Simulation summary

Task: estimate the evGW0@r2SCAN result for RbKZnO2 [#107].
Answer: computed band gap 4.51 eV

Q: What does SevenNet-0 (machine-learned potential) give for ZrCo3Al2 [#123]?
A: The isotropic shear modulus μ (Hill approximation) is 51.64 GPa, the polycrystalline Young's modulus (Hill) is 140.7 GPa, the C11 is 222.1 GPa, the C12 is 146.9 GPa, the C13 is 145.5 GPa and the C33 is 211.5 GPa.

Q: What does PBEsol give for CuCd2GaS4 [I-4]?
A: The harmonic mean of the directional hole effective masses is 0.287 m_e, the isotropic shear modulus μ (Hill approximation) is 25.24 GPa, the polycrystalline Young's modulus (Hill) is 67.89 GPa, the C11 is 94.95 GPa and the C12 is 63.70 GPa.

Q: What does SevenNet-l3i5 (machine-learned potential) give for Y2BiO2 [#139] (biaxially strained by +1.2% in the (100) plane)?
A: The E_strain is 1.666 meV per atom and the average in-plane stress (tensile positive) is 1.075 GPa.